Within MACE-MPA-0+D3(BJ) (machine-learned potential), trigonal SnGeTiO6 [P312] is found to have an energy of formation of -2.3 eV/atom.

cubic zinc fluorotitanate (ZnTiF6) [Fm-3m] ((001)-plane biaxial strain: +1.5%) was studied in DFT (r2SCAN) (remark: without LO-TO splitting), where its top optical phonon equals 664 cm-1.